Computed values

With r2SCAN, we obtain for an O vacancy with added 2 H near the interface of orthorhombic Hf0.5Zr0.5O2(100) on amorphous Al2O3 (0.0 Å into the amorphous Al2O3 from interface 1) (remark: one site in one model; a lower structure may be missing; binding against interstitial H probably comes from the glass's unlike sites, not an attraction; not checked against measurements) a binding energy (positive if bound) relative to 2 separate atoms of interstitial H 6.5 Å into the orthorhombic Hf0.5Zr0.5O2 (Fermi level at mid-gap of orthorhombic Hf0.5Zr0.5O2) of 0.93 eV.